Calculated properties

According to DFT-PBEsol, monoclinic RhNiCu5 [Cm, no. 8] has a mean bond length between the Rh site and its 12 nearest neighbours of 2.571 Å.

According to DFT-PBEsol, monoclinic Rh3AgCu4 [P2/m, no. 10] has a mean bond length between the Rh site and its 12 nearest neighbours of 2.649 Å.

According to DFT-PBEsol, monoclinic Ir2Co8NiRh [C2, no. 5] has a mean bond length between the Rh site and its 12 nearest neighbours of 2.548 Å.

At the DFT-r2SCAN level, Cr3Rh7 [C2/m] (remark: not the ground state) shows a mean bond length between the Rh site and its 12 nearest neighbours of 2.680 Å.

At the DFT-PBEsol level, monoclinic RhCu5 [P2/m, no. 10] shows a mean bond length between the Rh site and its 12 nearest neighbours of 2.571 Å.

At the DFT-PBEsol level, monoclinic MoRhCo [P2_1/m, no. 11] shows a mean bond length between the Rh site and its 12 nearest neighbours of 2.638 Å.

At the DFT-PBEsol level, monoclinic RuRhCo4 [C2/m, no. 12] shows a mean bond length between the Rh site and its 12 nearest neighbours of 2.572 Å.